DFT results

With r²SCAN + spin-orbit coupling, we obtain for K2SnAs2S6 (P-3) a relaxation-time-normalized electrical conductivity of the undoped crystal at 900 K of 0.0017 ×10¹⁸ per Ω m s.
With r²SCAN + spin-orbit coupling, we obtain for CaAg2SiTe4 (I-42m) an undoped electrical conductivity over relaxation time along the a axis at 900 K of 0.00087 ×10¹⁸ per Ω m s and a conductivity-to-relaxation-time ratio (undoped, c direction, 900 K) of 0.00087 ×10¹⁸ per Ω m s.
With HSE06 + spin-orbit coupling, we obtain for Sb8Te9 (R-3m) an undoped electrical conductivity over relaxation time along the a axis at 300 K of 3.1 ×10¹⁸ per Ω m s, an undoped electrical conductivity over relaxation time along the a axis at 600 K of 5.4 ×10¹⁸ per Ω m s and an undoped electrical conductivity over relaxation time along the a axis at 900 K of 7.9 ×10¹⁸ per Ω m s.
Calculations on AgHg2BSe4 (I-4) with r²SCAN + spin-orbit coupling (remark: The undoped crystal's own electrons and holes change the coefficient by 10 μV/K or more up to 10¹⁸ per cm³ at 300 K, up to 10¹⁹ at 600 K and up to 10²⁰ at 900 K, and the second set's often at heavier doping and lower temperature too. Those values, of which some even have their sign reversed, hang on the gap, and on giving electrons and holes the same relaxation time. r2SCAN usually makes a gap too narrow. HSE06 gives these bands a gap of 0.59 eV) yield a relaxation-time-normalized electrical conductivity of the undoped crystal at 300 K of 0.15 ×10¹⁸ per Ω m s, a relaxation-time-normalized electrical conductivity of the undoped crystal at 600 K of 0.85 ×10¹⁸ per Ω m s and a relaxation-time-normalized electrical conductivity of the undoped crystal at 900 K of 2.1 ×10¹⁸ per Ω m s.
With r²SCAN + spin-orbit coupling, we obtain for Cu2Al2TeS3 (C2) a σ/τ (undoped, best-conducting axis, 900 K) of 0.00037 ×10¹⁸ per Ω m s, an undoped σ/τ along the second-best conducting axis at 900 K of 0.00034 ×10¹⁸ per Ω m s and a smallest eigenvalue of the σ/τ tensor at zero doping and 900 K of 0.00029 ×10¹⁸ per Ω m s.
With r²SCAN + spin-orbit coupling, we obtain for RhSeF (P3m1) (remark: The undoped crystal's own electrons and holes change the coefficient by 10 μV/K or more up to 10¹⁸ per cm³ at 900 K, and the second set's often at heavier doping and lower temperature too. Those values hang on the gap, and on giving electrons and holes the same relaxation time. r2SCAN usually makes a gap too narrow. HSE06 gives these bands a gap of 1.67 eV) a relaxation-time-normalized electrical conductivity of the undoped crystal at 600 K of 0.00041 ×10¹⁸ per Ω m s and a relaxation-time-normalized electrical conductivity of the undoped crystal at 900 K of 0.018 ×10¹⁸ per Ω m s.
Calculations on AgAuTeSe3 (P21/m) with r²SCAN + spin-orbit coupling (remark: The undoped crystal's own electrons and holes change the coefficient by 10 μV/K or more up to 10¹⁹ per cm³ at 300 K, up to 10²⁰ at 600 K and up to 10²⁰ at 900 K, and the second set's often at heavier doping and lower temperature too. Those values hang on the overlap, and on giving electrons and holes the same relaxation time. r2SCAN can close a real gap. HSE06 gives these bands a gap of 0.28 eV) yield a smallest eigenvalue of the σ/τ tensor at zero doping and 300 K of 1.2 ×10¹⁸ per Ω m s, a smallest eigenvalue of the σ/τ tensor at zero doping and 600 K of 3.0 ×10¹⁸ per Ω m s and a smallest eigenvalue of the σ/τ tensor at zero doping and 900 K of 5.3 ×10¹⁸ per Ω m s.
With HSE06 + spin-orbit coupling, we obtain for WMo2Se2S4 (P3m1) a relaxation-time-normalized electrical conductivity of the undoped crystal at 600 K of 0.00019 ×10¹⁸ per Ω m s and a relaxation-time-normalized electrical conductivity of the undoped crystal at 900 K of 0.0099 ×10¹⁸ per Ω m s.
With r²SCAN + spin-orbit coupling, we obtain for BaGaGeH (P3m1) (remark: The undoped crystal's own electrons and holes change the coefficient by 10 μV/K or more up to 10¹⁸ per cm³ at 600 K and up to 10¹⁹ at 900 K, and the second set's often at heavier doping and lower temperature too. Those values, of which some even have their sign reversed, hang on the gap, and on giving electrons and holes the same relaxation time. r2SCAN usually makes a gap too narrow. HSE06 gives these bands a gap of 0.81 eV) a relaxation-time-normalized electrical conductivity of the undoped crystal at 300 K of 6.4e-05 ×10¹⁸ per Ω m s, a relaxation-time-normalized electrical conductivity of the undoped crystal at 600 K of 0.026 ×10¹⁸ per Ω m s and a relaxation-time-normalized electrical conductivity of the undoped crystal at 900 K of 0.27 ×10¹⁸ per Ω m s.
With HSE06 + spin-orbit coupling, we obtain for LiP5 (Pna21) an undoped electrical conductivity over relaxation time along the a axis at 900 K of 3.8e-05 ×10¹⁸ per Ω m s, a σb/τ (undoped, 900 K) of 5.5e-05 ×10¹⁸ per Ω m s and a conductivity-to-relaxation-time ratio (undoped, c direction, 900 K) of 7.5e-05 ×10¹⁸ per Ω m s.
With r²SCAN + spin-orbit coupling, we obtain for Sr3BiAs (Pmmn) (remark: The undoped crystal's own electrons and holes change the coefficient by 10 μV/K or more up to 10¹⁹ per cm³ at 900 K, and the second set's often at heavier doping and lower temperature too. Those values hang on the gap, and on giving electrons and holes the same relaxation time. r2SCAN usually makes a gap too narrow. HSE06 gives these bands a gap of 0.89 eV) a relaxation-time-normalized electrical conductivity of the undoped crystal at 600 K of 0.0015 ×10¹⁸ per Ω m s and a relaxation-time-normalized electrical conductivity of the undoped crystal at 900 K of 0.042 ×10¹⁸ per Ω m s.
With r²SCAN + spin-orbit coupling, we obtain for Ta4Co5As5 (I-4) (remark: The undoped crystal's own electrons and holes change the coefficient by 10 μV/K or more up to 10¹⁹ per cm³ at 900 K, and the second set's often at heavier doping and lower temperature too. Those values, of which some even have their sign reversed, hang on the gap, and on giving electrons and holes the same relaxation time. r2SCAN usually makes a gap too narrow. HSE06 gives these bands a gap of 1.81 eV; The holes are so heavy that they may hop rather than move in bands, which the calculation assumes) a relaxation-time-normalized electrical conductivity of the undoped crystal at 900 K of 0.0085 ×10¹⁸ per Ω m s.
With HSE06 + spin-orbit coupling, we obtain for MgCuP (Pnma) an undoped electrical conductivity over relaxation time along the a axis at 300 K of 0.00013 ×10¹⁸ per Ω m s, an undoped electrical conductivity over relaxation time along the a axis at 600 K of 0.045 ×10¹⁸ per Ω m s, an undoped electrical conductivity over relaxation time along the a axis at 900 K of 0.41 ×10¹⁸ per Ω m s, a σb/τ (undoped, 300 K) of 0.00032 ×10¹⁸ per Ω m s, a σb/τ (undoped, 600 K) of 0.091 ×10¹⁸ per Ω m s and a σb/τ (undoped, 900 K) of 0.74 ×10¹⁸ per Ω m s.
Calculations on SrYScTe4 (P2/m) with r²SCAN + spin-orbit coupling (remark: The undoped crystal's own electrons and holes change the coefficient by 10 μV/K or more up to 10¹⁸ per cm³ at 600 K and up to 10¹⁹ at 900 K, and the second set's often at heavier doping and lower temperature too. Those values hang on the gap, and on giving electrons and holes the same relaxation time. r2SCAN usually makes a gap too narrow. HSE06 gives these bands a gap of 0.73 eV) yield a σ/τ (undoped, best-conducting axis, 300 K) of 0.0011 ×10¹⁸ per Ω m s, a σ/τ (undoped, best-conducting axis, 600 K) of 0.13 ×10¹⁸ per Ω m s, a σ/τ (undoped, best-conducting axis, 900 K) of 0.84 ×10¹⁸ per Ω m s, an undoped σ/τ along the second-best conducting axis at 300 K of 0.00090 ×10¹⁸ per Ω m s, an undoped σ/τ along the second-best conducting axis at 600 K of 0.10 ×10¹⁸ per Ω m s and an undoped σ/τ along the second-best conducting axis at 900 K of 0.66 ×10¹⁸ per Ω m s.
With r²SCAN + spin-orbit coupling, we obtain for Ba2SiTe4 (P21/m) a relaxation-time-normalized electrical conductivity of the undoped crystal at 600 K of 2e-05 ×10¹⁸ per Ω m s and a relaxation-time-normalized electrical conductivity of the undoped crystal at 900 K of 0.0023 ×10¹⁸ per Ω m s.
Calculations on TeS (P1) with r²SCAN + spin-orbit coupling (remark: The undoped crystal's own electrons and holes change the coefficient by 10 μV/K or more up to 10¹⁸ per cm³ at 900 K, and the second set's often at heavier doping and lower temperature too. Those values hang on the gap, and on giving electrons and holes the same relaxation time. r2SCAN usually makes a gap too narrow. HSE06 gives these bands a gap of 1.33 eV) yield a σ/τ (undoped, best-conducting axis, 600 K) of 0.0013 ×10¹⁸ per Ω m s, a σ/τ (undoped, best-conducting axis, 900 K) of 0.047 ×10¹⁸ per Ω m s, an undoped σ/τ along the second-best conducting axis at 600 K of 0.00082 ×10¹⁸ per Ω m s, an undoped σ/τ along the second-best conducting axis at 900 K of 0.032 ×10¹⁸ per Ω m s, a smallest eigenvalue of the σ/τ tensor at zero doping and 600 K of 0.00057 ×10¹⁸ per Ω m s and a smallest eigenvalue of the σ/τ tensor at zero doping and 900 K of 0.023 ×10¹⁸ per Ω m s.
With HSE06 + spin-orbit coupling, we obtain for RbInTe2 (I4/mcm) a relaxation-time-normalized electrical conductivity of the undoped crystal at 900 K of 0.00029 ×10¹⁸ per Ω m s.
Calculations on ordered Cd0.5Zn0.5Se (Pmn21) with HSE06 + spin-orbit coupling yield an undoped electrical conductivity over relaxation time along the a axis at 900 K of 6.8e-05 ×10¹⁸ per Ω m s, a σb/τ (undoped, 900 K) of 5.9e-05 ×10¹⁸ per Ω m s and a conductivity-to-relaxation-time ratio (undoped, c direction, 900 K) of 6.5e-05 ×10¹⁸ per Ω m s.
With HSE06 + spin-orbit coupling, we obtain for SbS (P-3m1) an undoped electrical conductivity over relaxation time along the a axis at 300 K of 4.1 ×10¹⁸ per Ω m s, an undoped electrical conductivity over relaxation time along the a axis at 600 K of 8.3 ×10¹⁸ per Ω m s and an undoped electrical conductivity over relaxation time along the a axis at 900 K of 11 ×10¹⁸ per Ω m s.
Calculations on Zr3Sn2S8 (C2/m) with r²SCAN + spin-orbit coupling (remark: The undoped crystal's own electrons and holes change the coefficient by 10 μV/K or more up to 10¹⁸ per cm³ at 600 K and up to 10¹⁹ at 900 K, and the second set's often at heavier doping and lower temperature too. Those values hang on the gap, and on giving electrons and holes the same relaxation time. r2SCAN usually makes a gap too narrow. HSE06 gives these bands a gap of 1.03 eV) yield a σ/τ (undoped, best-conducting axis, 600 K) of 0.013 ×10¹⁸ per Ω m s, a σ/τ (undoped, best-conducting axis, 900 K) of 0.20 ×10¹⁸ per Ω m s, an undoped σ/τ along the second-best conducting axis at 600 K of 0.010 ×10¹⁸ per Ω m s, an undoped σ/τ along the second-best conducting axis at 900 K of 0.17 ×10¹⁸ per Ω m s, a smallest eigenvalue of the σ/τ tensor at zero doping and 600 K of 0.0078 ×10¹⁸ per Ω m s and a smallest eigenvalue of the σ/τ tensor at zero doping and 900 K of 0.12 ×10¹⁸ per Ω m s.
With HSE06 + spin-orbit coupling, we obtain for LiAlB14 (Imma) an undoped electrical conductivity over relaxation time along the a axis at 900 K of 6.2e-05 ×10¹⁸ per Ω m s, a σb/τ (undoped, 900 K) of 6e-05 ×10¹⁸ per Ω m s and a conductivity-to-relaxation-time ratio (undoped, c direction, 900 K) of 3.1e-05 ×10¹⁸ per Ω m s.
Calculations on Y3PO3 (C2/m) with r²SCAN + spin-orbit coupling yield a σ/τ (undoped, best-conducting axis, 900 K) of 0.0023 ×10¹⁸ per Ω m s, an undoped σ/τ along the second-best conducting axis at 900 K of 0.00018 ×10¹⁸ per Ω m s and a smallest eigenvalue of the σ/τ tensor at zero doping and 900 K of 7.2e-05 ×10¹⁸ per Ω m s.
Calculations on BiScS3 (P21/m) with r²SCAN + spin-orbit coupling (remark: The undoped crystal's own electrons and holes change the coefficient by 10 μV/K or more up to 10¹⁸ per cm³ at 900 K, and the second set's often at heavier doping and lower temperature too. Those values hang on the gap, and on giving electrons and holes the same relaxation time. r2SCAN usually makes a gap too narrow. HSE06 gives these bands a gap of 1.39 eV) yield a σ/τ (undoped, best-conducting axis, 600 K) of 0.00047 ×10¹⁸ per Ω m s, a σ/τ (undoped, best-conducting axis, 900 K) of 0.022 ×10¹⁸ per Ω m s, an undoped σ/τ along the second-best conducting axis at 600 K of 0.00032 ×10¹⁸ per Ω m s, an undoped σ/τ along the second-best conducting axis at 900 K of 0.017 ×10¹⁸ per Ω m s, a smallest eigenvalue of the σ/τ tensor at zero doping and 600 K of 8.6e-05 ×10¹⁸ per Ω m s and a smallest eigenvalue of the σ/τ tensor at zero doping and 900 K of 0.0040 ×10¹⁸ per Ω m s.
Calculations on Sn3S4 (R-3m) with r²SCAN + spin-orbit coupling (remark: The undoped crystal's own electrons and holes change the coefficient by 10 μV/K or more up to 10²¹ per cm³ at 300 K, up to 10²¹ at 600 K and up to 10²¹ at 900 K, and the second set's often at heavier doping and lower temperature too. Those values hang on the overlap, and on giving electrons and holes the same relaxation time. r2SCAN can close a real gap. HSE06 gives these bands no gap) yield an undoped electrical conductivity over relaxation time along the a axis at 300 K of 130 ×10¹⁸ per Ω m s, an undoped electrical conductivity over relaxation time along the a axis at 600 K of 140 ×10¹⁸ per Ω m s, an undoped electrical conductivity over relaxation time along the a axis at 900 K of 150 ×10¹⁸ per Ω m s, a conductivity-to-relaxation-time ratio (undoped, c direction, 300 K) of 46 ×10¹⁸ per Ω m s, a conductivity-to-relaxation-time ratio (undoped, c direction, 600 K) of 46 ×10¹⁸ per Ω m s and a conductivity-to-relaxation-time ratio (undoped, c direction, 900 K) of 47 ×10¹⁸ per Ω m s.